First-principles data

| crystal | symmetry | system | functional | remark | result |
|---|---|---|---|---|---|
| clean Ru(0001) | - | band of the bend of CH bonded to two C and Ru (mixed with the C-C stretch of CH bonded to two C and Ru; the 4th highest in wavenumber of 6 such; one mode per cell) at the reacting site before the step C5H5* → C5H4* + H* (earlier: Cp is adsorbed alone), cell area 1.0 nm² | r2SCAN+rVV10 | such values missed their lab check in r2SCAN+rVV10 | harmonic wavenumber 962 cm-1; harmonic wavenumber with D in place of H 749 cm-1 |
| amorphous Si3N4 with 4.3 NH2 and 4.3 NH per nm² | - | band of the Si-N stretch of NH2 bonded to Si (the lower in wavenumber of 2 such; one mode per cell) at the reacting site after the step N-H* + HfCl4 → N-HfCl3* + HCl, 1.2 nm² cell | r2SCAN+rVV10 | such values missed their lab check in r2SCAN+rVV10; one small patch, and a learned potential made the glass; the product may have lower forms | harmonic wavenumber 809 cm-1; harmonic wavenumber with D in place of H 774 cm-1 |
| SiO$_2$(101) (α-cristobalite, 4.9 single silanols/nm²) | - | band of the skeletal bend at CH bonded to two C and Ir (mixed with the antisymmetric Ir-C stretch of CH bonded to two C and Ir; the 2nd highest in wavenumber of 4 such; 2 modes per cell) at the reacting site after the step O-H* + Ir(MeCp)(chd) → O-Ir(chd)* + MeCpH (chd = 1,3-cyclohexadiene), cell area 1.6 nm² | rev-vdW-DF2 | such values missed their lab check in r2SCAN+rVV10; the product may have lower forms; less sure, as it couples to atoms that were held | harmonic wavenumber (intensity-weighted mean) 600 cm-1 |
| clean Au(111) | - | band of the umbrella of CH3 bonded to N (one mode per cell) at the reacting site after the step SiMe3(NMe2) → SiMe3* + NMe2*, cell area 1.2 nm² | PBEsol | such values missed their lab check in r2SCAN+rVV10; the real surface's full reconstruction is left out; the product may have lower forms | harmonic wavenumber 1342 cm-1 |
| MgO | - | (Ga$_{\mathrm{Mg}}$ + B$_{\mathrm{Mg}}$) complex, charge 0, Cs symmetry, local vibrational mode: the 3rd highest of 3, mainly a stretch of Ga-B | PBEsol at r2SCAN's lattice | its lab check passed, but had no case like this; may lie within the host's longitudinal optical band | harmonic wavenumber 697 cm-1 |
| amorphous InGaZnO4 with 6.9 OH per nm² | - | band of the O-H stretch of weakly hydrogen-bonded OH bonded to two Zn (one mode per cell) at the reacting site after the step O-AlCl2* + H2O → O-AlCl(OH)* + HCl (earlier: AlCl3 monomer binds at O-H and loses Cl as HCl), 1.2 nm² cell | r2SCAN+rVV10 | such values missed their lab check in r2SCAN+rVV10; one small patch, and a learned potential made the glass; noisy force constants; the product may have lower forms | harmonic wavenumber 3733 cm-1; harmonic wavenumber with D in place of H 2718 cm-1 |
| wurtzite GaN | P63mc | Si on Ga's site next to interstitial F, charge 0, Cs symmetry, local vibrational mode: the 7th highest of 10 found about its light atoms, shared by the defect's F and Si, in a phonon gap | r²SCAN | its lab check passed, but had no case like this; further local modes may be missing | harmonic wavenumber 421 cm-1; harmonic wavenumber (³⁰Si in place of ²⁸Si at the defect's Si) 418 cm-1; harmonic wavenumber (¹⁵N in place of ¹⁴N at an N 1.84 Å from the defect's Si) 419 cm-1 |
| (2×1) Si(001) with H termination everywhere else | - | band of the antisymmetric deformation of GeH3 bonded to Si (mixed with the antisymmetric deformation of GeH3 bonded to Ge; 2 modes per cell) at the reacting site after the step Ge2H6(g) → GeH3* + GeH3* (at the two atoms of one dimer (bare Si and bare Ge)), cell area 2.4 nm² | rev-vdW-DF2 | the product may have lower forms | harmonic wavenumber (intensity-weighted mean) 848 cm-1 |
| tungstenite (WS$_2$) | P6$_3$/mmc | (N$_{\mathrm{S}}$ + N$_{\mathrm{S}}$) complex, 2H polytype, at the measured lattice, charge 0, Cs symmetry, local vibrational mode: the 2nd highest of 8, shared by the defect's N and N | RPBE | - | harmonic wavenumber 598 cm-1 |
| 2H-MoS$_2$ | - | (V$_{\mathrm{S}}$ + N$_{\mathrm{S}}$) complex, 2H polytype, at the measured lattice, charge -1, C3v symmetry, local vibrational mode: the 2nd highest of 2 | HSE06 | may lie within the host's longitudinal optical band | harmonic wavenumber 498 cm-1 |
| zinc-blende GaAs | F-43m | O on As's site next to Si on As's site, charge 0, Cs symmetry, local vibrational mode: the 2nd highest of 6 | HSE06 at r2SCAN's lattice | - | harmonic wavenumber (64-site cell, one k-point) 400 cm-1 |
| Ge(100)-2×1 saturated with one SH and one H per dimer (SH groups aligned on one side of the row) | - | band of the skeletal bend at Hf bonded to three N and S (mixed with the skeletal bend at N bonded to two C and Hf; torsion of CH3 bonded to N; one mode per cell) at the reacting site after the step S-H* + Hf(NMe2)4 → S-Hf(NMe2)3* + HNMe2, cell area 1.3 nm² | r2SCAN+rVV10 | the product may have lower forms | harmonic wavenumber 323 cm-1; harmonic wavenumber with D in place of H 297 cm-1 |
| cubic Sc$_2$O$_3$ | Ia-3 | (H$_{\mathrm{i}}$ + F$_{\mathrm{O}}$) complex, charge 0, C1 symmetry, local vibrational mode: the highest of 3 | HSE06 at r2SCAN's lattice | - | harmonic wavenumber (80-site cell, one k-point) 1454 cm-1 |
| bare Pt(111) | - | band of the Hf-Cl stretch of Cl bonded to Hf (2 modes per cell) at the reacting site after the step HfCl4 → HfCl3* + Cl*, 1.1 nm² cell | rev-vdW-DF2 | such values missed their lab check in r2SCAN+rVV10; the product may have lower forms | harmonic wavenumber (intensity-weighted mean) 351 cm-1 |
| InP | - | (P$_{\mathrm{In}}$ + Mg$_{\mathrm{In}}$) complex, charge -1, C1 symmetry, local vibrational mode: the 3rd highest of 14 found about its light atoms | PBEsol at r2SCAN's lattice | further local modes may be missing | harmonic wavenumber (64-site cell, one k-point) 363 cm-1 |
| ZnTe | - | (H$_{\mathrm{i}}$ + Al$_{\mathrm{Zn}}$) complex, charge 0, C3v symmetry, local vibrational mode: the 3rd highest of 3, 2-fold degenerate | PBEsol at r2SCAN's lattice | - | harmonic wavenumber (64-site cell, one k-point) 302 cm-1 |
| cubic BAs | F-43m | (H$_{\mathrm{i}}$ + C$_{\mathrm{As}}$) complex, charge -1, C3v symmetry, local vibrational mode: the 6th highest of 7 found about its light atoms, in a phonon gap | r²SCAN | its lab check passed, but had no case like this; further local modes may be missing | harmonic wavenumber 414 cm-1; harmonic wavenumber (¹³C in place of ¹²C at the defect's C) 402 cm-1 |
| hydroxylated monoclinic HfO2(-111), with 2.3 terminal OH and 2.3 bridging OH per nm² | - | band of the antisymmetric Si-Cl stretch of Cl bonded to Hf and Si (one mode per cell) at the reacting site after the step O-H* + Si(nPr)Cl3 → O-Si(nPr)Cl2* + HCl, 1.3 nm² cell | rev-vdW-DF2 | such values missed their lab check in r2SCAN+rVV10; the product may have lower forms | harmonic wavenumber 293 cm-1 |
| OH-terminated α-Al$_2$O$_3$(0001) with 15.3 bridging OH nm⁻² | - | band of the bend of OH bonded to two Al (mixed with the antisymmetric Mo-F stretch of F bonded to Mo; the 7th highest in wavenumber of 7 such; one mode per cell) at the reacting site before the step O-H* + (O)2MoF4* → (O)3MoF3* + HF (earlier: MoF6 binds at O-H and loses F as HF, then the grafted group loses F as HF to another O-H), cell area 1.4 nm² | r2SCAN+rVV10 | such values missed their lab check in r2SCAN+rVV10; less sure, as it couples to atoms that were held | harmonic wavenumber 615 cm-1 |
| H-terminated Si$_{0.5}$Ge$_{0.5}$(100)-(2×1) (one H per dimer atom) | - | band of the bend of GeH bonded to Ge and two Si (2 modes per cell) at the reacting site after the step Si-H* + Hf(NEtMe)4 → Si-Hf(NEtMe)3* + HNEtMe, cell area 1.2 nm² | r2SCAN+rVV10 | one random arrangement of the alloy; the product may have lower forms | harmonic wavenumber (intensity-weighted mean) 566 cm-1; harmonic wavenumber with D in place of H 403 cm-1 |
| bare Mo(110) | - | loss peak (mostly the umbrella of CH3 bonded to C; the higher in wavenumber of 2 such) in the infrared difference spectrum (after less before, reacting groups only, field normal to the surface, 20 cm-1 line width) of the step Et* + H* → C2H6 (earlier: C2H6 dissociates at a bond to H), 1.1 nm² cell | r2SCAN+rVV10 | such values missed their lab check in r2SCAN+rVV10; the product may have lower forms | harmonic wavenumber 1570 cm-1 |
| bixbyite In2O3 | Ia-3 | Ti on In's site next to interstitial O, charge +2, C1 symmetry, local vibrational mode: the only one found about its light atoms, mainly a stretch of O-O | RPBE at r2SCAN's lattice | its lab check passed, but had no case like this; further local modes may be missing | harmonic wavenumber 986 cm-1 |
| bare TiN(100) | - | band of the Mo-O stretch of O bonded to Mo and Ti (the higher in wavenumber of 2 such; one mode per cell) at the reacting site after the step MoO2Cl2 → MoO2Cl* + Cl*, cell area 1.2 nm² | rev-vdW-DF2 | such values missed their lab check in r2SCAN+rVV10; the product may have lower forms | harmonic wavenumber 784 cm-1 |
| H$_2$S-covered zinc-blende ZnS(110) (one molecule per topmost Zn, degree of dissociation into SH and H equal to 1/3) | - | band of the rock of SH2 bonded to Zn (mixed with the wag of SH2 bonded to Zn; the higher in wavenumber of 2 such; one mode per cell) at the reacting site after the step S-H* + MoO2Cl2 → S-MoO2Cl* + HCl, cell area 1.2 nm² | r2SCAN+rVV10 | the product may have lower forms | harmonic wavenumber 644 cm-1; harmonic wavenumber with D in place of H 460 cm-1 |